Computed values

We ran r²SCAN with half a core hole on an O atom (neighbours Ga at 1.88 Å (which has 4 O), Zn at 1.94 Å (4 O), In at 2.13 Å (5 O), In at 2.39 Å (6 O)) in non-crystalline In–Ga–Zn oxide with [In]:[Ga]:[Zn] = 3:1:2 (defect-free, quenched sample 5, 1 eV broadening, energy scale calibrated to ZnO's measured peak) (remark: such values missed their lab check; a learned potential made the glass) and found that its onset of the O K-edge absorption (where the cross-section reaches 0.25 Mb) is 532.23 eV, its centroid of the O K-edge absorption (over 528 to 548 eV) is 539.09 eV, its peak energy of the O K-edge absorption (1st of 2 peaks) is 534.9 eV and its peak energy of the O K-edge absorption (2nd of 2 peaks) is 537.9 eV.

We ran r²SCAN+rVV10 on a shorted BaTiO3-based FeCAP (P4mm phase, (001) orientation) with Pt(001) electrodes (17 cation planes thick, ending in BaO, fcc Pt strained to fit the film, abrupt single-domain model, with Ca in place of all the outermost cations at its top interface, polarized away from the top interface, planes counted from the interface that the polarization points away from) (remark: not checked against measurements) and found that its mean cation Bader charge in cation plane 1 is 1.56 e, its mean cation Bader charge in cation plane 2 is 2.29 e, its mean cation Bader charge in cation plane 3 is 1.56 e, its mean cation Bader charge in cation plane 4 is 2.28 e, its mean cation Bader charge in cation plane 5 is 1.56 e and its mean cation Bader charge in cation plane 6 is 2.28 e.

We ran HSE06 ΔSCF on r²SCAN+rVV10 geometries on a C atom (in C4FeO4; bonded to O and Fe; one of 4 alike) of the adsorbed product of the step Fe(CO)5 → Fe(CO)4* + CO on α-cristobalite SiO2(101) with 4.9 single silanols per nm² (coverage 0.61 per nm²) (remark: not checked against measurements; the product may have lower forms; less sure, as electrons probably drifted into a level that the hole pulls down) and found that its core-level C 1s binding-energy shift (relative to C bonded to O and Fe in gaseous Fe(CO)5, a mean over 5 such atoms) is -1.56 eV.

When the reaction Sc(N(CH3)2)3* → Sc(N(CH3)2)2* + N(CH3)2* on Al/Sc-terminated Al3Sc(111) precovered with 10.3 H per nm² (2.03 nm² cell) is calculated with harmonic transition-state theory on RPBE//rev-vdW-DF2 (remark: the surface itself rearranges; may be too fast, as any rise to the separated fragments isn't counted), the log10 of the forward rate constant in s⁻¹ (200 °C) is 0.8, the log10 of the forward rate constant in s⁻¹ (300 °C) is 2.8 and the log10 of the forward rate constant in s⁻¹ (400 °C) is 4.2.

When an In atom (bonded to 5 O; 3.66 Å from the defect) at two interstitial H from a split H2 (charge 0; as one H on metal and a hydroxyl; the metals nearest to either H are Zn at 1.6 Å, Zn at 1.7 Å, In at 2.6 Å, Zn at 2.6 Å and In at 2.6 Å) in a-InZnO (In:Zn = 2:1) is calculated with r²SCAN (remark: not checked against measurements; a learned potential made the glass; with the core hole its sign may differ), the initial-state In 1s binding-energy shift (relative to its element's mean in the defect-free film) is 0.32 eV and the initial-state In 1s binding-energy shift (relative to the same atom without the defect) is 0.00 eV.

We ran HSE06 ΔSCF on r²SCAN+rVV10 geometries on an Al atom (bonded to 3 C, and to N of the surface) of intact adsorbed AlEt3 on GaN(10-10) (clean surface) (coverage 1.01 per nm²) (remark: its lab check passed, but had no case like this; its calibration, in a metal, may not carry over; at best metastable, as a reacted form is lower) and found that its core-level Al 2p3/2 binding energy (from the vacuum level of the adsorbate-free surface, calibrated to one measured line) is 77.92 eV.

We ran transition-state theory on r²SCAN+rVV10 on a lone Au atom adsorbed on Ru(0001) with both in-plane lattice constants expanded by 3% (remark: not checked against measurements; only a scale, as the barrier is under 3 kT) and found that its rate per path of hopping in the easiest direction (250 °C) is 7.3e+10 s⁻¹ and its rate per path of hopping in the easiest direction (400 °C) is 1.3e+11 s⁻¹.

We ran LAK on r²SCAN geometries on an In atom (neighbours O at 2.13, 2.17, 2.20, 2.34 and 2.42 Å; H at 1.80 Å; nearest metal In at 3.23 Å; 1.8 Å from the defect) at an O vacancy holding two H (charge 0; as two H on metals; the missing O was bonded to 3 In; nearest metals In at 2.0 Å, In at 2.3 Å, In at 2.5 Å, Zn at 2.9 Å and In at 3.4 Å) in a-InZnO (In:Zn = 5:1) (remark: such values missed their lab check, which had only other elements; a learned potential made the glass) and found that its quadrupole coupling C_Q of ¹¹⁵In is 334 MHz and its field-gradient asymmetry η is 0.49.

We ran HISS on an N vacancy with 2 F atoms added near the interface between SiO2 and the polar faces of GaN (1.3 Å into the GaN from interface 1, the Ga face, (0001), of GaN against SiO2) (remark: one site in one model; a metastable level in HSE06; the same calculation in HSE06 missed its lab check) and found that its transition level above valence band of GaN (+1/0) is 3.55 eV and its transition level above valence band of GaN (0/-1) is 2.91 eV.

When the reaction Hf(CH3)(Cp)* → Hf(Cp)* + CH3* on Hf/N-terminated HfN(100) is calculated with optB88-vdW//rev-vdW-DF2 (remark: this method puts whole depositions too far uphill), the reaction energy (each species adsorbed separately) is 0.73 eV.

When Re on Al's site in CuAu-ordered GaAlAs2 (space group P-4m2) (an ordered alloy) is calculated with HSE06 (remark: spin-orbit coupling matters here, and is left out; less sure for a partly filled d or f shell; a charge may not be stable), the transition level above valence band (+2/+1) is 0.02 eV, the transition level below conduction band (+2/+1) is 1.82 eV, the transition level above valence band (0/-1) is 1.76 eV and the transition level below conduction band (0/-1) is 0.08 eV.

We ran r²SCAN on r²SCAN+rVV10 geometries on an N atom (in C4H12HfN2; bonded to 2 C and Hf, and to Ti of the surface) of the adsorbed product of the step Hf(NMe2)3* → Hf(NMe2)2* + NMe2* (earlier: Hf(NMe2)4 dissociates at its bond to NMe2) on bare anatase TiO2(101) (coverage 0.86 per nm²) (remark: the product may have lower forms) and found that its Bader charge of N (ground state) is -1.28 e, its Bader charge of N (with the core hole, counting its charge) is -1.21 e and its adsorbate's gain of Bader electrons with the core hole (which overstates the charge transfer) is 0.29.